| formula | symmetry | system | method | remark | surface energy [J/m2] |
|---|---|---|---|---|---|
| CoPd3Ni2 | C2/m | (100) surface, 12.8 Å film | EAM (force field) | - | 1.48 |
| (11-20)-oriented VSiC2 surface | R3m, no. 160 | 7.7 Å film | LDA | doubtful: it includes the strain energy of another functional's geometry | 2.57 |
| (100)-oriented MnP-type NiGe surface | - | 8.1 Å film | PBE | - | 1.68 |
| (010)-oriented FeCoB2 surface | P21/m, no. 11 | 7.5 Å film | PBE | - | 3.02 |